Cl substituting for Sc at the Σ11 (113)[1-10] symmetric tilt grain boundary in L12 Al3Sc (solute coverage 0.9 atoms/nm²) was studied in PBEsol (remark: not checked against measurements), where its segregation energy relative to the equivalent site in bulk Al₃Sc (negative if bound), most stable site equals -1.45 eV.